GGA-PBEsol gives the (001) surface of MgCo4Sn6 [I-42m] (14.0 Å film) a surface energy of 1.25 J/m2.
r2SCAN+SOC predicts that the (100) surface of SrMgAu₅ [I4̄m2] (10.7-Å-thick slab) (remark: doubtful: it includes the strain energy of another functional's geometry) has a surface energy of 1.02 J/m2.
PET-MAD-S 1.6 (machine-learned potential) gives the (110) surface of MgO₂ [Pa3̄] (5.1-Å-thick slab) a surface energy of 2.06 J/m2.
SOGGA predicts that the (110) surface of BaCa₂Sn [Cmcm] (9.5-Å-thick slab) (remark: doubtful: it includes the strain energy of another functional's geometry) has a surface energy of 0.71 J/m2.
GGA-PBEsol gives the (010) surface of TiAu9 [C2/m] (6.0 Å film) a surface energy of 1.39 J/m2.
PET-OMAD-S (machine-learned potential) predicts that the (100) surface of LaPtBN [P4/nmm] (5.7-Å-thick slab) has a surface energy of 1.44 J/m2.
HSE06 gives the (11-20) surface of InAl3As4 [P3m1] (6.1 Å film) a surface energy of 0.68 J/m2.
HISS gives the (101) surface of BaRh2Ge2 [I4/mmm] (7.9 Å film) (remark: doubtful: it includes the strain energy of another functional's geometry) a surface energy of 1.29 J/m2.